rhombohedral Ni4AuCuSn2 (R-3m); GGA-PBEsol; density of states within about 0.2 eV of the Fermi energy 0.511 states/eV per atom
tetragonal WRuN (I-4m2); r²SCAN+SOC; density of states within about 0.2 eV of the Fermi energy 0.724 states/eV per atom
tetragonal PtZrP2 (P4/nmm); r²SCAN; density of states within about 0.2 eV of the Fermi energy 0.469 states/eV per atom
trigonal CaCuAlSb2 (P3m1), (0001) in-plane biaxial strain of +1.5%; AM05; density of states within about 0.2 eV of the Fermi energy 0.098 states/eV per atom